Calculated properties

Formula, Space group, System, Method, Remark, Result
α-quartz SiO2, P3221, "C on O's site next to Ga on Si's site, charge -1, spin 1, about C1 symmetry, nucleus: O with 1 Si at 1.57 Å and 1 Ga at 1.82 Å, 2.97 Å from the atom with the most spin", r2SCAN on HSE06 geometries, in a test radical the isotropic part was over 25% off the all-electron value, isotropic ¹⁷O hyperfine coupling a -11.9 MHz; axial ¹⁷O hyperfine coupling b (A∥ = a + 2b) -1.70 MHz
sinoite (disilicon dinitride oxide), -, "H-O pair (H(i)–O(N)), charge -1, spin 1/2, about C1 symmetry, nucleus: O with 2 Si at 1.63 Å, part of the defect, 3.88 Å from the atom with the most spin", hybrid DFT (HSE06), this charge is never the stable one, isotropic ¹⁷O hyperfine coupling a -2.75 MHz; axial ¹⁷O hyperfine coupling b (A∥ = a + 2b) -0.36 MHz; quadrupole coupling eQVzz/h of ¹⁷O -5.25 MHz; field-gradient asymmetry η 0.27; net spin on the atom (in its Voronoi cell) 0.002 electrons; net p spin on the atom (in its PAW sphere) 0.001 electrons
corundum (aluminium oxide), -, "As at the Al position (AsAl), charge -3, spin 1/2, about C1 symmetry, nucleus: O with 3 Al at 1.81 to 1.85 Å and 1 As at 1.99 Å, 1.99 Å from the atom with the most spin", DD-PBE0 on HSE06 geometries, this charge is never the stable one, isotropic ¹⁷O hyperfine coupling a -51.7 MHz; axial ¹⁷O hyperfine coupling b (A∥ = a + 2b) -10.7 MHz; quadrupole coupling eQVzz/h of ¹⁷O -1.61 MHz; net spin on the atom (in its Voronoi cell) 0.072 electrons
monoclinic gallia, -, "Mg at the Ga position (MgGa), charge +1, spin 1, on the Ga site with 6 O at a mean 2.00 Å, about C1 symmetry, nucleus: O with 2 Ga at 1.92 to 2.09 Å and 1 Mg at 2.15 Å, with the most spin", r2SCAN on HSE06 geometries, in a test radical the isotropic part was over 25% off the all-electron value, isotropic ¹⁷O hyperfine coupling a -45.5 MHz; axial ¹⁷O hyperfine coupling b (A∥ = a + 2b) -55.5 MHz